Simulation summary

Q: What does RPBE give for Au4InSb (F-43m, No. 216)?
A: The volume is 22 Å³/atom.

Task: estimate the MACE-MPA-0 (machine-learned potential) result for Hf2NaO6Sb (I-42m, No. 121).
Answer: volume 13 Å³/atom